Ti6Ru5Cu4 (I4/mmm) by DFT-r2SCAN -> ΔE_f -0.6 eV/atom
CuAuI2 (C2/m) by r2SCAN+rVV10 -> ΔE_f -0.1 eV/atom
rutile ferrous fluoride by r2SCAN+U -> ΔE_f -2.5 eV/atom [experiment: formation enthalpy = -711.6 kJ/mol (298 K)]
SnVS2 (P-6m2) by r2SCAN+rVV10 -> ΔE_f -0.9 eV/atom